Crystal	Symmetry	System	Theory	Average ¹⁷O chemical shift [ppm]
Mg4ZnO5	C2/m	element: O	an NMR calculation (GIPAW in r2SCAN-L, calibrated on measured shifts)	37